Calculated properties

When the complexation equilibrium [Mg(H<sub>2</sub>O)<sub>6</sub>]²⁺ + F⁻ ⇌ [MgF(H<sub>2</sub>O)<sub>5</sub>]⁺ + H<sub>2</sub>O in water is calculated with r2SCAN-D4/SMD//B3LYP-D4 with no outer waters (remark: the same calculation in ωB97M-V/SMD missed its lab check; the method's mean absolute error on like measurements is 8.8 log units), the log10 K<sub>assoc</sub> at T = 25 °C is 14.8.
When the reaction of [Cu(H<sub>2</sub>O)<sub>6</sub>]²⁺ with C<sub>3</sub>H<sub>3</sub>N<sub>2</sub>⁻ in water to give [Cu(C<sub>3</sub>H<sub>4</sub>N<sub>2</sub>)(OH)(H<sub>2</sub>O)<sub>3</sub>]⁺ and 2 H<sub>2</sub>O (ligand, in any protonation state: pyrazole) is calculated with ωB97M-V/SMD//B3LYP-D4 with no outer waters (remark: this method missed its lab check; the method's mean absolute error on like measurements is 8.1 log units), the log10 K<sub>assoc</sub> at T = 25 °C is 18.5 and the standard reaction Gibbs energy at 25 °C is -105.6 kJ mol⁻¹.
We ran ωB97M-V/SMD//B3LYP-D4 with no outer waters on the reaction [Au(H<sub>2</sub>O)<sub>2</sub>]⁺ + Cl⁻ ⇌ [AuCl(H<sub>2</sub>O)] + H<sub>2</sub>O in aqueous solution (remark: this method missed its lab check; the method's mean absolute error on like measurements is 8.1 log units) and found that its log10 K<sub>assoc</sub> at T = 25 °C is 18.1 and its standard reaction Gibbs energy at 25 °C is -103.5 kJ mol⁻¹.
When the reaction [Au(H<sub>2</sub>O)<sub>4</sub>]³⁺ + C<sub>3</sub>H<sub>3</sub>N<sub>2</sub>⁻ ⇌ [Au(C<sub>3</sub>H<sub>4</sub>N<sub>2</sub>)(OH)(H<sub>2</sub>O)<sub>2</sub>]²⁺ + H<sub>2</sub>O in aqueous solution (ligand, in any protonation state: imidazole) is calculated with ωB97M-V/C-PCM//B3LYP-D4 with no outer waters (remark: the same calculation in ωB97M-V/SMD missed its lab check), the log10 K<sub>assoc</sub> at T = 25 °C is 72.6.
We ran ωB97M-V/C-PCM//B3LYP-D4 with no outer waters on the aqueous equilibrium [MnF(H2O)5]²⁺ + F⁻ ⇌ [MnF2(H2O)4]⁺ + H2O (remark: the same calculation in ωB97M-V/SMD missed its lab check) and found that its log10 K<sub>assoc</sub> at T = 25 °C is 30.3.
When the displacement of 2 H<sub>2</sub>O from aqueous [Ga(H<sub>2</sub>O)<sub>6</sub>]³⁺ by one C<sub>2</sub>O<sub>4</sub>²⁻ ion to form [Ga(C<sub>2</sub>O<sub>4</sub>)(H<sub>2</sub>O)<sub>4</sub>]⁺ (ligand, in any protonation state: oxalate) is calculated with DLPNO-CCSD(T)/CBS//B3LYP-D4 plus ωB97M-V/SMD solvation with no outer waters (remark: the same calculation in ωB97M-V/SMD missed its lab check; the method's mean absolute error on like measurements is 9.5 log units), the log10 K<sub>assoc</sub> at T = 25 °C is 28.0.
When the aqueous equilibrium [Bi(NH3)4(H2O)4]³⁺ + NH3 ⇌ [Bi(NH3)5(H2O)2]³⁺ + 2 H2O is calculated with LC-ωPBE-D3(BJ)/SMD//B3LYP-D4 with no outer waters (remark: the same calculation in ωB97M-V/SMD missed its lab check; the method's mean absolute error on like measurements is 8.8 log units), the log10 K<sub>assoc</sub> at T = 25 °C is 3.4.
When the aqueous equilibrium [Ru(H2O)6]³⁺ + C3H5NO2S²⁻ ⇌ [Ru(C3H5NO2S)(H2O)3]⁺ + 3 H2O (ligand, in any protonation state: L-cysteinate) is calculated with PBE0-D3(BJ)/SMD//B3LYP-D4 with no outer waters (remark: the same calculation in ωB97M-V/SMD missed its lab check; the method's mean absolute error on like measurements is 8.8 log units), the log10 K<sub>assoc</sub> at T = 25 °C is 65.0.
We ran ωB97M-V/SMD//B3LYP-D4 with 12 explicit outer waters on the aqueous equilibrium [Fe(H2O)6]³⁺ + H2PO2⁻ ⇌ [Fe(H2PO2)(H2O)5]²⁺ + H2O (ligand, in any protonation state: hypophosphite) (remark: this method missed its lab check; the method's mean absolute error on like measurements is 1.8 log units) and found that its log10 K<sub>assoc</sub> at T = 25 °C is 3.5 and its standard reaction Gibbs energy at 25 °C is -19.9 kJ mol⁻¹.
When the displacement of H<sub>2</sub>O from [Co(NH<sub>3</sub>)(H<sub>2</sub>O)<sub>5</sub>]³⁺ by NH<sub>3</sub> to form [Co(NH<sub>3</sub>)<sub>2</sub>(H<sub>2</sub>O)<sub>4</sub>]³⁺ in aqueous solution is calculated with ωB97M-V/SMD//B3LYP-D4 with 12 explicit outer waters plus a DLPNO-CCSD(T) correction found without them (remark: the same calculation in ωB97M-V/SMD missed its lab check; the method's mean absolute error on like measurements is 2.3 log units), the log10 K<sub>assoc</sub> at T = 25 °C is 9.8.
When the conversion of aqueous [Ru(H<sub>2</sub>O)<sub>6</sub>]²⁺ to [Ru(CH<sub>2</sub>N<sub>5</sub>)(H<sub>2</sub>O)<sub>5</sub>]⁺ by uptake of CH<sub>2</sub>N<sub>5</sub>⁻ and loss of H<sub>2</sub>O (ligand, in any protonation state: 5-aminotetrazolate) is calculated with ωB97M-V/C-PCM//B3LYP-D4 with no outer waters (remark: the same calculation in ωB97M-V/SMD missed its lab check), the log10 K<sub>assoc</sub> at T = 25 °C is 14.3.
We ran ωB97M-V/C-PCM//B3LYP-D4 with no outer waters on the aqueous complexation reaction [La(H<sub>2</sub>O)<sub>9</sub>]³⁺ + HO<sub>2</sub>⁻ = [La(HO<sub>2</sub>)(H<sub>2</sub>O)<sub>7</sub>]²⁺ + 2 H<sub>2</sub>O (ligand, in any protonation state: peroxide) (remark: the same calculation in ωB97M-V/SMD missed its lab check) and found that its log10 K<sub>assoc</sub> at T = 25 °C is 18.9.
When the aqueous equilibrium [Au(NH3)2(H2O)2]³⁺ + NH3 ⇌ [Au(NH3)3(H2O)]³⁺ + H2O is calculated with ωB97M-V/SMD//B3LYP-D4 with no outer waters (remark: this method missed its lab check; the method's mean absolute error on like measurements is 8.1 log units), the log10 K<sub>assoc</sub> at T = 25 °C is 16.9 and the standard reaction Gibbs energy at 25 °C is -96.6 kJ mol⁻¹.
When the aqueous equilibrium [In(H2O)6]³⁺ + P2O7⁴⁻ ⇌ [In(HP2O7)(OH)(H2O)3]⁻ + 2 H2O (ligand, in any protonation state: pyrophosphate) is calculated with r2SCAN-D4/SMD//B3LYP-D4 with no outer waters (remark: the same calculation in ωB97M-V/SMD missed its lab check; the method's mean absolute error on like measurements is 8.8 log units), the log10 K<sub>assoc</sub> at T = 25 °C is 43.6.
When the conversion of aqueous [Co(H<sub>2</sub>O)<sub>6</sub>]²⁺ to [Co(C<sub>2</sub>H<sub>2</sub>N<sub>3</sub>)(H<sub>2</sub>O)<sub>5</sub>]⁺ by uptake of C<sub>2</sub>H<sub>2</sub>N<sub>3</sub>⁻ and loss of H<sub>2</sub>O (ligand, in any protonation state: 1,2,3-triazole) is calculated with LC-ωPBE-D3(BJ)/SMD//B3LYP-D4 with no outer waters (remark: the same calculation in ωB97M-V/SMD missed its lab check; the method's mean absolute error on like measurements is 8.8 log units), the log10 K<sub>assoc</sub> at T = 25 °C is 10.3.
When the aqueous equilibrium [CoCl(H2O)5]⁺ + Cl⁻ ⇌ [CoCl2(H2O)4] + H2O is calculated with r2SCAN-D4/SMD//B3LYP-D4 with 12 explicit outer waters (remark: the same calculation in ωB97M-V/SMD missed its lab check; the method's mean absolute error on like measurements is 1.9 log units), the log10 K<sub>assoc</sub> at T = 25 °C is -1.8.
We ran ωB97M-V/SMD//B3LYP-D4 with 12 explicit outer waters on the aqueous equilibrium [CeF6]²⁻ + F⁻ ⇌ [CeF7]³⁻ (remark: this method missed its lab check; the method's mean absolute error on like measurements is 1.8 log units) and found that its log10 K<sub>assoc</sub> at T = 25 °C is 0.7 and its standard reaction Gibbs energy at 25 °C is -3.9 kJ mol⁻¹.
We ran PBE0-D3(BJ)/SMD//B3LYP-D4 with no outer waters on the aqueous equilibrium [Fe(H2O)6]³⁺ + P2O7⁴⁻ ⇌ [Fe(HP2O7)(OH)(H2O)3]⁻ + 2 H2O (ligand, in any protonation state: pyrophosphate) (remark: the same calculation in ωB97M-V/SMD missed its lab check; the method's mean absolute error on like measurements is 8.8 log units) and found that its log10 K<sub>assoc</sub> at T = 25 °C is 52.2.
We ran r2SCAN-D4/SMD//B3LYP-D4 with no outer waters on the reaction [CoF(H<sub>2</sub>O)<sub>5</sub>]⁺ + F⁻ ⇌ [CoF<sub>2</sub>(H<sub>2</sub>O)<sub>4</sub>] + H<sub>2</sub>O in aqueous solution (remark: the same calculation in ωB97M-V/SMD missed its lab check; the method's mean absolute error on like measurements is 8.8 log units) and found that its log10 K<sub>assoc</sub> at T = 25 °C is 11.3.
We ran r2SCAN-D4/SMD//B3LYP-D4 with no outer waters on the displacement of 2 H<sub>2</sub>O from aqueous [In(H<sub>2</sub>O)<sub>6</sub>]³⁺ by one C<sub>4</sub>H<sub>5</sub>NO<sub>4</sub>²⁻ ion to form [In(C<sub>4</sub>H<sub>5</sub>NO<sub>4</sub>)(H<sub>2</sub>O)<sub>4</sub>]⁺ (ligand, in any protonation state: iminodiacetate) (remark: the same calculation in ωB97M-V/SMD missed its lab check; the method's mean absolute error on like measurements is 8.8 log units) and found that its log10 K<sub>assoc</sub> at T = 25 °C is 29.1.
When the reaction [Fe(H<sub>2</sub>O)<sub>6</sub>]³⁺ + NCS⁻ ⇌ [Fe(NCS)(H<sub>2</sub>O)<sub>5</sub>]²⁺ + H<sub>2</sub>O in aqueous solution (ligand, in any protonation state: thiocyanate) is calculated with PBE0-D3(BJ)/SMD//B3LYP-D4 with no outer waters (remark: the same calculation in ωB97M-V/SMD missed its lab check; the method's mean absolute error on like measurements is 8.8 log units), the log10 K<sub>assoc</sub> at T = 25 °C is 14.4.
We ran ωB97M-V/SMD//B3LYP-D4 with 12 explicit outer waters on [Pt(NH<sub>3</sub>)<sub>2</sub>(H<sub>2</sub>O)<sub>2</sub>]²⁺ + NH<sub>3</sub> ⇌ [Pt(NH<sub>3</sub>)<sub>3</sub>(H<sub>2</sub>O)]²⁺ + H<sub>2</sub>O in water (remark: this method missed its lab check; the method's mean absolute error on like measurements is 1.8 log units) and found that its log10 K<sub>assoc</sub> at T = 25 °C is 9.2 and its standard reaction Gibbs energy at 25 °C is -52.3 kJ mol⁻¹.
When the displacement of 2 H<sub>2</sub>O from aqueous [Cr(H<sub>2</sub>O)<sub>6</sub>]³⁺ by one C<sub>4</sub>H<sub>4</sub>O<sub>6</sub>²⁻ ion to form [Cr(C<sub>4</sub>H<sub>4</sub>O<sub>6</sub>)(H<sub>2</sub>O)<sub>4</sub>]⁺ (ligand, in any protonation state: L-tartrate) is calculated with ωB97M-V/SMD//B3LYP-D4 with 12 explicit outer waters (remark: this method missed its lab check; the method's mean absolute error on like measurements is 1.8 log units), the log10 K<sub>assoc</sub> at T = 25 °C is 8.6 and the standard reaction Gibbs energy at 25 °C is -48.9 kJ mol⁻¹.
We ran ωB97M-V/SMD//B3LYP-D4 with 12 explicit outer waters on the coordination of the C<sub>6</sub>H<sub>5</sub>O<sub>7</sub>³⁻ ligand to [Sr(H<sub>2</sub>O)<sub>9</sub>]²⁺ that forms [Sr(C<sub>6</sub>H<sub>5</sub>O<sub>7</sub>)(H<sub>2</sub>O)<sub>5</sub>]⁻ and liberates 4 H<sub>2</sub>O under aqueous conditions (ligand, in any protonation state: citrate) (remark: this method missed its lab check; the method's mean absolute error on like measurements is 1.8 log units) and found that its log10 K<sub>assoc</sub> at T = 25 °C is 6.8 and its standard reaction Gibbs energy at 25 °C is -39.0 kJ mol⁻¹.
We ran r2SCAN-D4/SMD//B3LYP-D4 with 12 explicit outer waters on the aqueous equilibrium [Al(H2O)6]³⁺ + C6H5O7³⁻ ⇌ [Al(C6H5O7)(H2O)3] + 3 H2O (ligand, in any protonation state: citrate) (remark: the same calculation in ωB97M-V/SMD missed its lab check; the method's mean absolute error on like measurements is 1.9 log units) and found that its log10 K<sub>assoc</sub> at T = 25 °C is 16.4.
When the complexation equilibrium [FeF(H<sub>2</sub>O)<sub>5</sub>]²⁺ + F⁻ ⇌ [FeF<sub>2</sub>(H<sub>2</sub>O)<sub>4</sub>]⁺ + H<sub>2</sub>O in water is calculated with r2SCAN-D4/SMD//B3LYP-D4 with no outer waters (remark: the same calculation in ωB97M-V/SMD missed its lab check; the method's mean absolute error on like measurements is 8.8 log units), the log10 K<sub>assoc</sub> at T = 25 °C is 24.2.
We ran ωB97M-V/SMD//B3LYP-D4 with no outer waters on the complexation reaction [Ga(C<sub>2</sub>H<sub>8</sub>N<sub>2</sub>)(H<sub>2</sub>O)<sub>4</sub>]³⁺ + C<sub>2</sub>H<sub>8</sub>N<sub>2</sub> = [Ga(C<sub>2</sub>H<sub>8</sub>N<sub>2</sub>)<sub>2</sub>(H<sub>2</sub>O)<sub>2</sub>]³⁺ + 2 H<sub>2</sub>O in water (ligand, in any protonation state: ethylenediamine) (remark: this method missed its lab check; the method's mean absolute error on like measurements is 8.1 log units) and found that its log10 K<sub>assoc</sub> at T = 25 °C is 16.0 and its standard reaction Gibbs energy at 25 °C is -91.6 kJ mol⁻¹.
We ran LC-ωPBE-D3(BJ)/SMD//B3LYP-D4 with no outer waters on the aqueous complexation reaction [Al(H<sub>2</sub>O)<sub>6</sub>]³⁺ + C<sub>4</sub>H<sub>4</sub>O<sub>4</sub>²⁻ = [Al(C<sub>4</sub>H<sub>4</sub>O<sub>4</sub>)(H<sub>2</sub>O)<sub>5</sub>]⁺ + H<sub>2</sub>O (ligand, in any protonation state: succinate) (remark: the same calculation in ωB97M-V/SMD missed its lab check; the method's mean absolute error on like measurements is 8.8 log units) and found that its log10 K<sub>assoc</sub> at T = 25 °C is 21.3.
We ran LC-ωPBE-D3(BJ)/SMD//B3LYP-D4 with no outer waters on the aqueous equilibrium [Al(H2O)6]³⁺ + C10H12N2O8⁴⁻ ⇌ [Al(C10H12N2O8)]⁻ + 6 H2O (ligand, in any protonation state: ethylenediaminetetraacetate) (remark: the same calculation in ωB97M-V/SMD missed its lab check; the method's mean absolute error on like measurements is 8.8 log units) and found that its log10 K<sub>assoc</sub> at T = 25 °C is 71.0.
When the conversion of aqueous [Fe(CH<sub>3</sub>N<sub>5</sub>)(OH)(H<sub>2</sub>O)<sub>4</sub>]²⁺ to [Fe(CH<sub>3</sub>N<sub>5</sub>)<sub>2</sub>(OH)<sub>2</sub>(H<sub>2</sub>O)<sub>2</sub>]⁺ by uptake of CH<sub>2</sub>N<sub>5</sub>⁻ and loss of H<sub>2</sub>O (ligand, in any protonation state: 5-aminotetrazolate) is calculated with r2SCAN-D4/SMD//B3LYP-D4 with no outer waters (remark: the same calculation in ωB97M-V/SMD missed its lab check; the method's mean absolute error on like measurements is 8.8 log units), the log10 K<sub>assoc</sub> at T = 25 °C is 10.2.
When the reaction [Ru(H<sub>2</sub>O)<sub>6</sub>]³⁺ + C<sub>3</sub>H<sub>3</sub>N<sub>2</sub>⁻ ⇌ [Ru(C<sub>3</sub>H<sub>4</sub>N<sub>2</sub>)(OH)(H<sub>2</sub>O)<sub>4</sub>]²⁺ + H<sub>2</sub>O in aqueous solution (ligand, in any protonation state: pyrazole) is calculated with r2SCAN-D4/SMD//B3LYP-D4 with no outer waters (remark: the same calculation in ωB97M-V/SMD missed its lab check; the method's mean absolute error on like measurements is 8.8 log units), the log10 K<sub>assoc</sub> at T = 25 °C is 37.0.
We ran ωB97M-V/SMD//B3LYP-D4 with no outer waters on the displacement of 3 H<sub>2</sub>O from aqueous [Ru(H<sub>2</sub>O)<sub>6</sub>]³⁺ by one C<sub>7</sub>H<sub>3</sub>NO<sub>4</sub>²⁻ ion to form [Ru(C<sub>7</sub>H<sub>3</sub>NO<sub>4</sub>)(H<sub>2</sub>O)<sub>3</sub>]⁺ (ligand, in any protonation state: dipicolinate) (remark: this method missed its lab check; the method's mean absolute error on like measurements is 8.1 log units) and found that its log10 K<sub>assoc</sub> at T = 25 °C is 35.7 and its standard reaction Gibbs energy at 25 °C is -204.1 kJ mol⁻¹.